First-principles data

Q: What does RPBE give for iridium diffusion along the coincidence-site-lattice interface between rhodium (111) and titanium-terminated TiN(111) (matched at 16:13 surface cells, rotated by 13.9°, TiN strained by -0.4% and -0.4%) (remark: the same calculation in r2SCAN missed its lab check; an idealized interface; metastable, as the host can rebuild around the defect)?
A: The ΔE(Ir_Rh–V_Rh) vs. the lowest-energy Ir configuration there is 1.33 eV.